Calculated properties

Formula	Case	Theory	Remark	Out-of-plane electric field in the film (negative if it opposes the polarization) [MV/cm]
shorted metal-ferroelectric-metal structure of Pca2_1 Hf$_{0.5}$Zr$_{0.5}$O$_{2}$(001) with N-terminated VN(111) as top and bottom electrodes	t$_{FE}$ = 8 cation layers, ordered cations, B1-VN strained to the FE lattice, abrupt monodomain model, P vs. cubic fluorite	RPBE on r2SCAN+rVV10 geometries	not checked against measurements; an electrode reconstructed; sensitive to spin	8.2
shorted metal-ferroelectric-metal structure of Pca2_1 HfO$_{2}$(001) with Ir(111) as top and bottom electrodes	single-domain film of 8 cation layers, sharp interfaces, fcc Ir electrodes strained to the film lattice, P relative to cubic fluorite	TASK on r2SCAN+rVV10 geometries	not checked against measurements; the electrode is strained by up to 6.4%	1.9
(0001)-oriented wurtzite Zn$_{0.67}$Mg$_{0.33}$O between shorted (110)-oriented molybdenum electrodes	d = 8 cation planes, chain-ordered alloy (zigzag chains of the minority cation), bcc Mo with in-plane lattice fixed to the film's, single domain	RPBE on r2SCAN+rVV10 geometries	not checked against measurements; the electrode is strained by up to 5.3%; an interface reacted; carriers spilled into the film in r2SCAN+rVV10, so barriers and fields reflect a pinned band edge, not the interface	3.0
shorted capacitor of polar (Pca21) Hf0.5Zr0.5O2 (001) on Ti-ended TiN(111) and under Au(111)	8 cation planes thick, ordered alloy, rock-salt TiN and fcc Au strained to fit the film, abrupt single-domain model, polarization counted from cubic fluorite, polarized toward the top interface	TASK on r2SCAN+rVV10 geometries	not checked against measurements; an electrode reconstructed	13.8